Calculated properties

With r2SCAN ΔSCF on r2SCAN+rVV10 geometries, we obtain for a C atom (bonded to 2 H, C and S) of intact adsorbed HexSH on amorphous Al2O3 with 7.2 OH per nm² (coverage 0.45 per nm²) (remark: its lab check passed, but had no case like this; one small patch, and a learned potential made the glass; the surface is metastable, as it has a lower form) a core-level C 1s binding energy (from the vacuum level of the adsorbate-free surface, calibrated to one measured line) of 290.98 eV.
With RPBE ΔSCF on r2SCAN+rVV10 geometries, we obtain for a C atom (bonded to 2 H, O and C; C-O 1.44 Å, C-C 1.51 Å; one of 2 alike) of intact adsorbed Si(OEt)4 on Mo(110) surface with a 1/2 ML (2×1) oxygen overlayer in threefold sites (θ = 0.89 nm⁻²) (remark: its lab check passed, but had no case like this; at best metastable, as a reacted form is lower; the hole is probably overscreened in this small cell) a core-level C 1s binding energy (from the Fermi level, calibrated to one measured line) of 286.88 eV.
Calculations on a C atom (in CHO2; bonded to H and 2 O) of reacted HCOOH (split into CHO2 (on Zn) and H (on O)) on hydroxylated wurtzite ZnO(10-10) with 3.0 terminal OH, 3.0 bridging OH and 3.0 H2O per nm² (θ = 0.75 nm⁻²) with r2SCAN ΔSCF on r2SCAN+rVV10 geometries (remark: other products may be lower; less sure, as electrons probably drifted into a level that the hole pulls down) yield a core-level C 1s binding energy (from the vacuum level of the adsorbate-free surface, calibrated to one measured line) of 293.14 eV.
With RPBE ΔSCF on r2SCAN+rVV10 geometries, we obtain for a C atom (in C5H5; bonded to H and 2 C; C-C 1.41 Å) of reacted NiCp2 (split into C5H5Ni (on N) and C5H5 (on Ti)) on bare TiN (100) substrate (θ = 0.86 nm⁻²) (remark: its lab check passed, but had no case like this; other products may be lower) a core-level C 1s binding energy (from the Fermi level, calibrated to one measured line) of 284.18 eV.
Calculations on a C atom (in C2H5; bonded to 3 H and C) of the adsorbed product of the step ZnEt2 → ZnEt* + Et* on clean (110) face of TiO2 in the rutile structure (θ = 0.87 nm⁻²) with r2SCAN ΔSCF on r2SCAN+rVV10 geometries (remark: its lab check passed, but had no case like this; the product may have lower forms) yield a core-level C 1s binding energy (from the vacuum level of the adsorbate-free surface, calibrated to one measured line) of 289.92 eV.
With HSE06 ΔSCF on r2SCAN+rVV10 geometries, we obtain for a C atom (bonded to 3 H and C; one of 2 alike) of intact adsorbed InMe2(OiPr) on α-cristobalite SiO2(101) slab with single (Q3) silanols at a coverage of 4.9 nm⁻² (θ = 0.61 nm⁻²) (remark: its lab check passed, but had no case like this; at best metastable, as a reacted form is lower) a core-level C 1s binding energy (from the vacuum level of the adsorbate-free surface, calibrated to one measured line) of 290.13 eV.
Calculations on a C atom (in C4H10AlO; bonded to 3 H and Al) of the adsorbed product of the step O-H* + AlMe2(OiPr) → O-AlMe(OiPr)* + CH4 on hydroxylated monoclinic ZrO2(001), with 7.5 bridging OH per nm² (coverage 0.93 per nm²) with r2SCAN ΔSCF on r2SCAN+rVV10 geometries (remark: its lab check passed, but had no case like this; the product may have lower forms) yield a core-level C 1s binding energy (from the vacuum level of the adsorbate-free surface, calibrated to one measured line) of 288.15 eV.
With PBEsol ΔSCF on r2SCAN+rVV10 geometries, we obtain for a C atom (bonded to O and Mo; one of 3 alike) of intact adsorbed Mo(CO)6 on adsorbate-free Pd (111) facet (θ = 0.95 nm⁻²) (remark: its lab check passed, but had no case like this; at best metastable, as a reacted form is lower) a core-level C 1s binding energy (from the Fermi level, calibrated to one measured line) of 285.80 eV.